formula	symmetry	case	functional	remark	result
bare Mo(110)	-	reaction Mo-[C5H13O2Si]* + MoO2Cl2 → Mo-MoOCl2(O[C5H13O2Si])* at a full inhibitor layer of trimethoxy(propyl)silane (bound by Si(nPr)(OMe)3 → SiC5H13O2* + CH2O* + ½ H2; 2.0 per nm²), 1.54 nm² cell	r2SCAN+rVV10	-	transition-state Si–O distance (reacting atoms) 2.58 angstrom; transition-state Si–Mo distance (reacting atoms) 3.37 angstrom; reacting molybdenum–molybdenum internuclear distance in the activated complex 3.05 angstrom
S substituting for Si at the (011) twin boundary in C54 TiSi2	-	one solute atom per 1.13 nm², with a the shortest axis and c the longest	RPBE	not checked against measurements	impurity segregation energy at the most favourable site with respect to a substitutional lattice site in bulk TiSi<sub>2</sub> (negative = exothermic) 0.04 eV
elementary step Rh(CH<sub>2</sub>CHCH<sub>2</sub>)(CO)<sub>2</sub>* + * → Rh(CH<sub>2</sub>CHCH)(CO)<sub>2</sub>* + H* on Rh(111)	-	-	RPBE//rev-vdW-DF2	this method puts whole depositions too far uphill	surface reaction energy ΔE, each adsorbate in its own cell 0.27 eV
dissociation of adsorbed CpH into adsorbed Cp and H on the Si-terminated TaSi<sub>2</sub>(10-12) surface	-	-	optB88-vdW//rev-vdW-DF2	not checked against measurements	surface reaction energy ΔE, each adsorbate in its own cell 0.13 eV
zinc-blende SiGe	-	diffusion of interstitial Pd, an ordered alloy, path: the lowest for long-range travel, charge 0	HSE06	not checked against measurements	lowest eigenvalue of the saddle-point elastic dipole tensor relative to the orientation-averaged ground state (positive for lattice expansion) -1.6 eV; intermediate principal value of the saddle-point elastic dipole tensor relative to the orientation-averaged ground state (positive = expansive) -0.2 eV; largest principal value of the saddle-point elastic dipole tensor relative to the orientationally averaged ground-state dipole tensor (positive for lattice expansion) 1.0 eV
InGaZnO<sub>4</sub> in the amorphous phase	-	O atom (bonded to 2 In, 1 Ga and 1 Zn; 2.82 Å from the defect) at an O vacancy (charge +2; the missing O was bonded to 2 Ga and 1 Zn; nearest metals Zn at 1.6 Å, Ga at 2.3 Å, Ga at 2.3 Å, Ga at 2.6 Å and Ga at 3.2 Å)	HSE06 on r2SCAN geometries	such values missed their lab check; a learned potential made the glass	¹⁷O C_Q 1.31 MHz
Σ13 (510)[001] symmetric tilt grain boundary in bcc Nb	-	-	LAK + Landauer transport	the same calculation in r2SCAN missed its lab check	ASR (area-specific resistance) 0.455 fΩ m²; ⟨R⟩, average electron reflection probability 46.5 %; G/A (Landauer) 1.021 ×10¹⁵ S/m²
bare NiSi(010), in the setting Pnma, whose b is the shortest axis	-	Ge atom (bonded to 3 H, and to 2 Ni of the surface) of intact adsorbed GeH4, coverage 0.89 per nm²	PBEsol ΔSCF on r2SCAN+rVV10 geometries	not checked against measurements; the thin slab distorts; the surface is metastable, as it has a lower form; partly dissociated, with a bond stretched by over 18%; a 3p hole stands in for the 3d one; at best metastable, as a reacted form is lower	germanium 3d5/2 core-electron binding energy shift (ΔCEBE) from Ge bonded to 4 H in gaseous GeH<sub>4</sub>, after addition of the work function of the surface without adsorbate -2.22 eV
Ta(NH)Cl<sub>3</sub>* decomposition to TaCl<sub>3</sub>* and NH* over the N-terminated (10-11) facet of epsilon-TaN	-	-	RPBE//rev-vdW-DF2	this method puts whole depositions too far uphill	surface reaction energy ΔE, each adsorbate in its own cell 0.13 eV
the gas-phase reaction Zr(iPr)(OMe)3 → Zr(OMe)3 + iPr	-	-	a collision-limit estimate on r2SCAN-D4//PBE0-D3(BJ)	not checked against measurements	log₁₀ of the upper-bound high-pressure-limit rate coefficient in s⁻¹ at 200 °C -5.6; log₁₀ of the upper-bound high-pressure-limit rate coefficient in s⁻¹ at 300 °C -1.1; log₁₀ of the upper-bound high-pressure-limit rate coefficient in s⁻¹ at 400 °C 2.0
amorphous Al<sub>2</sub>O<sub>3</sub> surface bearing 7.2 OH groups per nm²	-	reaction Mo(cht)(CO)3 → Mo(cht)(CO)2* + CO (Mo(cht)(CO)3 = tricarbonyl(cycloheptatriene)molybdenum) at a full inhibitor layer of aniline (bound by aniline + OH* → C6H6N* + H2O; 4.5 per nm²), less one molecule per cell,, at a gas pressure of 10 Pa, in a 1.11 nm² simulation cell	transition-state theory on ωB97M-V//r2SCAN+rVV10	not checked against measurements; from a constrained structure, not a true saddle; one patch of a glass that a learned potential made; the final products' energy is unknown; the slab has a lower form; with estimated vibrations	log₁₀ of the net reaction rate per surface site (s⁻¹) at 150 °C, side reactions ignored -47.9; log₁₀ of the net reaction rate per surface site (s⁻¹) at 250 °C, side reactions ignored -39.2; log₁₀ of the net reaction rate per surface site (s⁻¹) at 350 °C, side reactions ignored -33.2
gaseous TiMeCl2	-	name: dichloro(methyl)titanium	ωB97M-V//ωB97X-D3(BJ)	-	contribution of titanium 3d atomic orbitals to the molecular orbital that loses an electron on vertical ionization 76 %; contribution of titanium 4s atomic orbitals to the molecular orbital that loses an electron on vertical ionization 12 %; fraction of the vertically ionized orbital outside the occupied free-atom shells 6 %; root-mean-square orbital radius r<sub>rms</sub> of the electron removed by vertical ionization 1.2 angstrom
gaseous ZrBr2⁺	-	cation of: zirconium dibromide	ωB97M-V//ωB97X-D3(BJ)	-	ground-state 2S + 1 value 2
pristine TiN(100)	-	N atom (bonded to 2 C and Si) of intact adsorbed SiH(NMe2)3, surface coverage 0.86 nm⁻²	r2SCAN ΔSCF on r2SCAN+rVV10 geometries	its lab check passed, but had no case like this	ΔBE_initial(N 1s) vs. substrate peak 0.33 eV
amorphous InGaZnO_x (In/Ga/Zn molar ratio 4/1/1)	-	In atom (bonded to 6 O; 3.77 Å from the defect) at an O vacancy (charge 0; the missing O was bonded to 3 In and 1 Ga; nearest metals Ga at 1.5 Å, In at 1.8 Å, In at 2.3 Å, In at 2.8 Å and In at 3.8 Å)	LAK on r2SCAN geometries	such values missed their lab check, which had only other elements; a learned potential made the glass	¹¹⁵In NMR quadrupolar coupling parameter C_Q 268 MHz
third intermediate in the aqueous cleavage of the Si-O bond of SiF2-O in the ring SiF2O(SiH2O)4 (a cluster model of SiO2) by acid hydrolysis with H3O⁺	-	3 further explicit waters, etchant at 1 mol/L, associative path; at this point: adduct	B3LYP-D4/C-PCM	-	Si–O distance to the leaving group 1.917 angstrom
Al<sub>2</sub>O<sub>3</sub> on InGa<sub>3</sub>Zn<sub>2</sub>O<sub>8</sub> (both amorphous)	-	O atom (bonded to 1 W at 1.88 Å, 1 Ga at 1.94 Å and 1 Zn at 1.96 Å; bonded to the added W; 1.8 Å into the amorphous InGa3Zn2O8 from the interface) at W on Ga's site with added H (charge +4; 2.8 Å into the amorphous InGa3Zn2O8 from the interface) in a stack	r2SCAN ΔSCF on HSE06 geometries	atoms' shifts narrowly missed their lab check; one small model of the interface; includes a wider rearrangement of the stack; a lower structure may be missing	O 1s core-electron binding energy shift (ΔCEBE), zeroed at the interior average of the amorphous InGa<sub>3</sub>Zn<sub>2</sub>O<sub>8</sub> film without the defect 2.15 eV
alpha-quartz SiO2	P3221	As on O's site, net spin 1 μB at charge +2 and 0 μB at charge +1, in a metastable form at charge +2	r2SCAN	the spin is unsure; a lower state was found; such energies were too low in their lab check	vertical emission energy for recombination of a conduction band electron with the defect in charge state +2 4.83 eV; vertical hole photoionization energy of the defect in charge state +2 1.78 eV
gaseous Hf(OEt)2	-	name: diethoxohafnium	ωB97M-V without VV10//ωB97X-D3(BJ)	not checked against measurements	mean electronic polarisability at zero frequency 20.1 Å^3
Al(acac) adsorbed on Al-terminated RuAl(100)	-	acac: acetylacetonate	rev-vdW-DF2	this method missed its lab check	energy of formation from Al(s), CH<sub>4</sub>(g), H<sub>2</sub>O(g) and H<sub>2</sub>(g) 2.60 eV
surface-bound SiH on the (211) facet of iridium	-	periodic surface cell of 1.09 square nanometres	optB88-vdW//rev-vdW-DF2	-	adsorbate formation energy averaged over the layer, 0.9 nm⁻², with chemical potentials set by SiH<sub>4</sub>(g) and H<sub>2</sub>(g) -2.65 eV; adsorbate formation energy averaged over the layer, 3.7 nm⁻², with chemical potentials set by SiH<sub>4</sub>(g) and H<sub>2</sub>(g) -2.46 eV; adsorbate formation energy averaged over the layer, 5.5 nm⁻², with chemical potentials set by SiH<sub>4</sub>(g) and H<sub>2</sub>(g) -2.23 eV; adsorbate formation energy averaged over the layer, 7.3 nm⁻², with chemical potentials set by SiH<sub>4</sub>(g) and H<sub>2</sub>(g) -2.06 eV; adsorbate formation energy averaged over the layer, 9.1 nm⁻², with chemical potentials set by SiH<sub>4</sub>(g) and H<sub>2</sub>(g) -1.89 eV; adsorbate formation energy averaged over the layer, 11.0 nm⁻², with chemical potentials set by SiH<sub>4</sub>(g) and H<sub>2</sub>(g) -1.70 eV
amorphous InGaZnO_x (In/Ga/Zn molar ratio 1/2/1)	-	Zn atom (neighbours O at 1.94, 1.94 and 1.96 Å; H at 1.74 Å; nearest metal Zn at 3.14 Å; 1.74 Å from the defect) at an O vacancy holding one H (charge +1; as H on metal; the missing O was bonded to 1 In, 2 Ga and 1 Zn; nearest metals Zn at 1.9 Å, In at 2.0 Å, Ga at 2.4 Å, Ga at 2.9 Å and Ga at 3.2 Å)	r2SCAN	such values missed their lab check; a learned potential made the glass; includes a lasting rearrangement of the glass	⁶⁷Zn NQCC (C_Q) 17.9 MHz; asymmetry parameter η of the electric field gradient tensor 0.46
isolated system of one neutral krypton atom and one neutral barium atom	-	lowest-lying state found, taken as positive with the positive pole at Ba	scalar-relativistic r2SCAN	-	dipole moment at R = 0.35 Å -1.99 D; dipole moment at R = 0.4 Å -3.20 D; dipole moment at R = 0.45 Å 1.09 D; dipole moment at R = 0.5 Å -0.53 D; dipole moment at R = 0.6 Å -0.73 D; dipole moment at R = 0.7 Å -0.29 D
Au adatom on freestanding monolayer 1T-HfS<sub>2</sub>	-	-	HSE06	depends on the cell's size; not checked against measurements	neutral defect formation energy referenced to fcc Au 2.35 eV